Simulation summary

When Rb2ZrCl6 [R-3, no. 148] (+2.4% biaxial strain in the (11-20) plane) is calculated with r2SCAN+D3(BJ)-ATM, the energy relative to the unstrained cell is 3.119 meV/atom and the mean in-plane stress, positive in tension is 0.684 GPa.

When Ti2MoRu [Fm-3m] is calculated with PBEsol, the energy of formation is -0.39 eV per atom.

When Fr2KYI6 [Fm-3m, no. 225] is calculated with PBEsol, the energy of formation is -1.64 eV per atom.

We ran LDA on LiRuBr6 [R-3, no. 148] (remark: not the ground state) and found that its net moment is 0.15 μB per atom.

We ran HSE06 on Re3Si4 [I4/mmm] (at 16 GPa) and found that its calculated band gap is 0.00 eV.

We ran HISS on GaAl3AsP2Sb [Amm2, no. 38] and found that its mean electron mass is 0.17 electron masses.

We ran PBEsol on LiTl [Pm-3m] and found that its lattice constant a is 3.418 Å, its density is 8.786 g/cm³ and its mean distance to the nearest neighbour is 2.960 Å. Experiment gives it a = 3.42 Å (CsCl type).

When β-Mg2Si (+1% biaxial strain in the (001) plane) is calculated with HSE06, the calculated band gap is 0.51 eV. Experimentally, unstrained Mg2Si (antifluorite, Fm-3m) has a band gap of 0.77 eV (0 K, indirect).

When GaAlSb2 [Pmn21, no. 31] is calculated with PET-OMat-S (machine-learned potential), the shear modulus (Hill average) is 27.99 GPa, the Young's modulus (Hill average) is 69.68 GPa, the Poisson's ratio (Hill average) is 0.245, the Vickers hardness (empirical estimate) is 4.226 GPa, the longitudinal speed of sound in a polycrystal is 4.205 km/s and the transverse speed of sound in a polycrystal is 2.444 km/s. As measured, Al0.5Ga0.5Sb (alloy, F-43m) has a Knoop hardness of 335 kgf/mm² (polycrystal).

When NaZr2AsTe2 [R-3m, no. 166] is calculated with MACE-MPA-0 (machine-learned potential), the lowest optical phonon at the zone centre (negative if imaginary) is 74.21 cm⁻¹.

When PbSe2 [Pnnm, no. 58] is calculated with r2SCAN, the energy of formation is -0.37 eV per atom.

When NaBVO4 [I-4] is calculated with PBEsol, the lowest optical phonon at the zone centre (negative if imaginary) is 130.4 cm⁻¹.